r²SCAN on r²SCAN+rVV10 geometries predicts that a C atom (in a molecule with no bond to the surface; bonded to H, 2 C and Hf; one of 8 alike) of intact adsorbed Hf(MeCp)2Me(OMe) on amorphous SiO2 with 4.1 Si-CH3 per nm² (coverage 0.69 per nm²) (remark: one small patch, and a learned potential made the glass) has a ground-state q_Bader(C) of -0.12 e, a Bader charge of C with the core hole (hole charge included) of -1.27 e, an adsorbate's uptake of Bader electrons in response to core ionisation (overstates the charge transfer) of 0.04 and a spread of the C 1s initial-state shifts across like atoms (highest minus lowest) of 0.23 eV.
r²SCAN on r²SCAN+rVV10 geometries gives a C atom (in C11H24N3Zr, which has no bond to the surface; bonded to H, 2 C and Zr; one of 5 alike) of reacted ZrCp(NMe2)3 (turned into C11H24N3Zr (with H from the slab, with no bond to the surface)) on Ru(0001) with one fcc-bound H atom per top-layer Ru atom (adsorbate coverage of 0.99 per nm²) (remark: other products may be lower; the hole is probably overscreened in this small cell; a charge-transfer final state, so the main line may lie higher) a Bader charge of C with the core hole (hole charge included) of -1.30 e and an adsorbate's uptake of Bader electrons in response to core ionisation (overstates the charge transfer) of 0.75.
r²SCAN on r²SCAN+rVV10 geometries predicts that a C atom (bonded to O and 2 C, and to Mo of the surface; C-O 1.41 Å, C-C 1.47 to 1.51 Å, C-surface Mo 2.22 Å) of intact adsorbed hexafluoroacetylacetone (enol) on clean Mo(110) (adsorbate coverage of 0.89 per nm²) has a ground-state q_Bader(C) of 0.36 e, a Bader charge of C with the core hole (hole charge included) of -0.59 e and an adsorbate's uptake of Bader electrons in response to core ionisation (overstates the charge transfer) of 0.79.
r²SCAN on r²SCAN+rVV10 geometries predicts that a C atom (bonded to 2 C and O) of intact adsorbed hexafluoroacetylacetone (enol) on bare (100)-oriented silicon surface with asymmetric dimers in a primitive (2×2) pattern (adsorbate coverage of 0.85 per nm²) (remark: less sure, as electrons probably drifted into a level that the hole pulls down) has a Bader charge of C with the core hole (hole charge included) of -0.52 e and an adsorbate's uptake of Bader electrons in response to core ionisation (overstates the charge transfer) of 0.29.
r²SCAN on r²SCAN+rVV10 geometries predicts that a C atom (in C7H9Ru; bonded to 2 H and 2 C) of the adsorbed product of the step O-H* + Ru(EtCp)2 → O-Ru(EtCp)* + EtCpH on hydroxyl-terminated α-Al₂O₃(0001) at a bridging OH coverage of 15.3 nm⁻² (adsorbate coverage of 0.73 per nm²) (remark: the product may have lower forms) has a ground-state q_Bader(C) of 0.08 e, a Bader charge of C with the core hole (hole charge included) of -1.08 e and an adsorbate's uptake of Bader electrons in response to core ionisation (overstates the charge transfer) of 0.13.